Crystal; Symmetry; System; Method; Result
(001)-oriented BaZrN2 surface; P4/nmm; -; DFT (r2SCAN); ionization potential 2.20 eV
IrCuGa2; Fm-3m; -; DFT (r2SCAN); volume 13.7 Å³/atom
ScHf5N6; C2/m; isolated S solute atom; DFT (r2SCAN); "heat of solution of S on N's site -0.56 eV; heat of solution of S on N's site at saturation 2.55 eV; change of volume by one atom of S on N's site 10.9 Å³"
TeF4; P212121; Sb on Te's site; the study of a defect (r2SCAN+rVV10, along one configuration coordinate); "defect's Huang-Rhys factor 39.1; room-temperature width of the acceptor's emission band 0.86 eV"
Ca3In2Cl8; R-3m; -; r2SCAN+rVV10; "density 2.56 g/cm³; energy above competing phases 48 meV/atom; cohesive energy 3.92 eV/atom"
Ca2Hf3O8; C2/m; -; hybrid DFT (HSE06); volume 14.2 Å³/atom
CuPN2; I-42d; -; fully quasi-harmonic phonons in HSE06 (with r2SCAN's k-mesh correction); mean linear thermal expansion at 300 K in the full quasi-harmonic approximation by HSE06 7.7 10⁻⁶/K
Li4Ag4In; P-3m1; -; DFT (r2SCAN); "density 6.49 g/cm³; energy above competing phases 34 meV/atom; cohesive energy 2.43 eV/atom; states at Fermi level 0.31 per eV per atom"